amorphous indium gallium zinc oxide with an atomic ratio of In:Ga:Zn = 1:3:2, In atom (with a share of the trapped electrons; neighbours O at 2.19, 2.26, 2.28, 2.33 and 2.39 Å; nearest metal Zn at 2.76 Å; 1.8 Å from the defect) at an O vacancy (charge 0; the missing O was bonded to 1 In and 2 Zn; nearest metals Zn at 1.8 Å, In at 1.8 Å, Zn at 1.8 Å, In at 3.4 Å and In at 3.4 Å); r²SCAN ΔSCF (remark: not checked against measurements; a learned potential made the glass); core-level In 3d binding-energy shift (relative to its element's mean in the defect-free film): -0.35 eV
monoclinic HfO2, defect pair of substitutional tantalum on the hafnium site and substitutional lanthanum on the hafnium site (Ta_{Hf}–La_{Hf}), charge -1, spin 1/2, about C1 symmetry, nucleus: La with 7 O at 2.25 to 2.45 Å, part of the defect, 3.35 Å from the atom with the most spin; r²SCAN on HSE06 geometries (remark: hardly checked against measurements for such a metal; the isotropic part lacks core polarization); isotropic ¹³⁹La hyperfine coupling a: -1.09 MHz; axial ¹³⁹La hyperfine coupling b (A∥ = a + 2b): 0.45 MHz
interstitial H in amorphous In2O3 (in cells of 150 atoms), site average; DD-PBE0 (remark: a learned potential made the glass; not checked against measurements); transition level below conduction band (+1/-1, counting only the hydride at -1): -1.30 eV
reaction C6H6* → cyclo[CCHCHCHCHCH]* + H* on Si/Ti-terminated C54-TiSi2(131) (axes a < b < c); RPBE//rev-vdW-DF2 (remark: not checked against measurements); reaction energy (each species adsorbed separately): 0.29 eV
C on Si's site near the interface of nitrided SiO2 on the polar faces of 4H-SiC, 3.9 Å into the 4H-SiC from interface 2, the C face, (000-1), of 4H-SiC against nitrided SiO2, at a site bonded to 4 C; DFT-HSE06 (remark: one site in one model; one charge is only metastable; this method missed its lab check; includes rebonding); vertical level above valence band of 4H-SiC (charge +1 to 0): 1.32 eV; relaxation energy after the vertical transition (charge +1 to 0): 1.60 eV; mass-weighted displacement ΔQ between the charge states (+1/0): 3.4 amu^½ Å
Ge(100)-(2×1) surface made up of H–Ge–Ge–SH dimers with all SH groups on one side of the row, loss peak (mostly the Ge-H stretch of GeH bonded to three Ge; the lower in wavenumber of 2 such) in the infrared difference spectrum (after less before, reacting groups only, field normal to the surface, 20 cm-1 line width) of the step S-H* + HfCl4 → S-HfCl3* + HCl, 1.3 nm² surface cell; r²SCAN+rVV10 (remark: not checked against measurements; the product may have lower forms); infrared intensity lost (per cell, as that of one line of the same height): 12 km/mol
cubic ordered ZnSe0.25S0.75 (P-43m), substitutional boron on the selenium site (B_{Se}), ordered alloy; DD-RSH-CAM (remark: a further charge may be stable); highest stable charge: 5 e; lowest stable charge: -2 e
OH-terminated α-cristobalite SiO2(101) with 4.9 single Si-OH groups per nm², band of the C-C stretch of CH bonded to two C and Hf (mixed with the bend of CH bonded to two C and Hf; C-C stretch of CH3 bonded to C; the 3rd highest in wavenumber of 3 such; 2 modes per cell) at the reacting site after the step O-H* + Hf(MeCp)2Me(OMe) → O-Hf(MeCp)2Me* + MeOH, 1.6 nm² surface cell; r²SCAN+rVV10 (remark: the product may have lower forms); mean length of the stretching bonds: 1.414 Å; Cartesian force constant between the bond's two atoms (along the bond): 29.3 eV/Å²; share of the named motion in the band: 41 %